Computed values

Within AM05, Si4C3Ge (Amm2) (+2.4% uniaxial strain along [010], other dimensions held) is found to have an electronic DOS in a window of about ±0.2 eV centered on the Fermi energy of 0.104 states/eV per atom. Within DFT-PBEsol, ordered In$_{0.5}$Al$_{0.5}$P$_{0.5}$As$_{0.5}$ (#25) (+0.5% uniaxial strain along [001]) is found to have a strain energy of 0.110 meV per atom and a uniaxial stress σ (positive in tension) of 0.310 GPa. B20 CoSi (P213) was studied in RPBE, where its cell volume per atom equals 11.1 Å3/atom. PbTiS3 (Amm2) was studied in rev-vdW-DF2, where its calculated lowest direct band-gap energy E$_{dir}$ equals 1.030 eV. TiNbGe$_2$Si$_2$ (#5) (-0.5% uniaxial strain along [100]) was studied in PET-MAD-S 1.6 (machine-learned potential), where its cell volume per atom equals 15.0 Å3/atom. CaB$_2$SnO$_6$ (#148) (at 3 GPa) was studied in PBE0@PBE, where its calculated lowest direct band-gap energy E$_{dir}$ equals 7.093 eV. the Fe-Co-Pt compound FeCoPt (#156) (on the lattice of FeCoNi) was studied in DFT-PBEsol, where its electronic DOS in a window of about ±0.2 eV centered on the Fermi energy equals 1.317 states/eV per atom, its ⟨v$_F$⟩ equals 3.204 10⁵ m/s, its degree of spin polarisation around E$_F$ equals 29.77 %, its maximum local spin moment equals 1.485 μ_B, its free-carrier plasma energy averaged over all directions equals 6.979 eV and its in-plane Drude plasma frequency equals 7.633 eV. Within DFT-PBEsol, ordered Sn$_{0.25}$Si$_{0.75}$ (#156) (+1.2% uniaxial strain along [1-100]) is found to have a cell volume per atom of 23.4 Å3/atom. Within DFT (LDA), titanium sulfide (TiS$_2$) (#164) (+3% biaxial strain in the (0001) plane) (remark: without LO-TO splitting) is found to have a highest Γ-point phonon frequency of 360 1/cm. cubic perovskite LaNiO$_3$ (at 2 GPa) was studied in TPSS, where its electronic DOS in a window of about ±0.2 eV centered on the Fermi energy equals 0.234 states/eV per atom. Within DFT (LDA), gadolinium lanthanum oxide (GdLaO$_3$) (#156) is found to have a net magnetic moment μ of 1.40 μB/atom. Within PBE+D3(BJ), WReSnSe6 (Cm) (-2% biaxial strain in the (001) plane) is found to have a cell volume per atom of 20.8 Å3/atom.